compound  space group  system  functional  surface energy [J/m2]
AuHfNi4  F-43m, no. 216  (211)-oriented surface, without spin polarization  PBEsol  2.53
PdSb3Zr2  P-4m2, no. 115  (112)-oriented surface  LDA  1.27